| crystal | symmetry | functional | result |
|---|---|---|---|
| TiMnRhSi | F-43m | r²SCAN | number of electrons in occupied 3p states per Si atom 3.0; VBM-referenced center of mass of the occupied Si 3p partial DOS -4.50 eV |
| Ca2Pd3AgGe4 | P-4m2 | r²SCAN | number of electrons in occupied 4p states per Ge atom 3.1; Ge 4p-band center vs. EF (occupied states) -3.08 eV |
| Ga2Te2S | Cc | r²SCAN+rVV10 | number of electrons in occupied 4s states per Ga atom 1.1; VBM-referenced center of mass of the occupied Ga 4s partial DOS -7.42 eV; number of electrons in occupied 4p states per Ga atom 1.8; number of electrons in occupied 5s states per Te atom 1.7; VBM-referenced center of mass of the occupied Te 5s partial DOS -10.88 eV; number of electrons in occupied 5p states per Te atom 4.2 |
| Ca2Ir3Si5 | C2/c | r²SCAN | number of electrons in occupied 5d states per Ir atom 8.2; Ir 5d-band center vs. EF (occupied states) -3.62 eV; number of electrons in occupied 3p states per Si atom 2.9; Si 3p-band center vs. EF (occupied states) -4.14 eV |
| PaAs | Fm-3m | r²SCAN | number of electrons in occupied 6d states per Pa atom 2.9; number of electrons in occupied 5f states per Pa atom 1.7; Pa 5f-band center vs. EF (occupied states) -1.11 eV; number of electrons in occupied 4s states per As atom 1.3; As 4s-band center vs. EF (occupied states) -11.10 eV; number of electrons in occupied 4p states per As atom 3.3 |
| Sr2ZrTe4 | Pbam | r²SCAN+rVV10 | number of electrons in occupied 4d states per Zr atom 2.6; number of electrons in occupied 5s states per Te atom 1.8; VBM-referenced center of mass of the occupied Te 5s partial DOS -10.60 eV; number of electrons in occupied 5p states per Te atom 5.0; VBM-referenced center of mass of the occupied Te 5p partial DOS -2.18 eV |
| YSc2Ga2 | P4/mbm | r²SCAN | number of electrons in occupied 4d states per Y atom 2.1; Y 4d-band center vs. EF (occupied states) -1.31 eV; number of electrons in occupied 3d states per Sc atom 1.8; Sc 3d-band center vs. EF (occupied states) -1.36 eV; number of electrons in occupied 4s states per Ga atom 1.3; Ga 4s-band center vs. EF (occupied states) -6.18 eV |
| TmMn12 | I-4m2 | r²SCAN | number of electrons in occupied 5d states per Tm atom 2.4; Tm 5d-band center vs. EF (occupied states) -2.32 eV; number of electrons in occupied 3d states per Mn atom 5.6; Mn 3d-band center vs. EF (occupied states) -3.38 eV |
| CsTa2(P3O10)(PO4)2 | P-1 | r²SCAN | number of electrons in occupied 2p states per O atom 5.0; VBM-referenced center of mass of the occupied O 2p partial DOS -3.30 eV |
| Ta2W3Mo2 | C2/m | r²SCAN | number of electrons in occupied 5d states per Ta atom 4.0; Ta 5d-band center vs. EF (occupied states) -2.46 eV; number of electrons in occupied 5d states per W atom 4.9; W 5d-band center vs. EF (occupied states) -2.64 eV; number of electrons in occupied 4d states per Mo atom 5.2; Mo 4d-band center vs. EF (occupied states) -2.57 eV |
| La3IrPt2Sn3 | P-62m | r²SCAN | number of electrons in occupied 5d states per La atom 2.2; La 5d-band center vs. EF (occupied states) -2.67 eV; number of electrons in occupied 4f states per La atom 0.2; La 4f-band center vs. EF (occupied states) -1.97 eV; number of electrons in occupied 5d states per Ir atom 8.1; Ir 5d-band center vs. EF (occupied states) -2.55 eV |
| Hg-1212 (Hg1212) | - | r²SCAN+U | number of electrons in occupied 2p states per O atom 5.3; VBM-referenced center of mass of the occupied O 2p partial DOS -2.63 eV |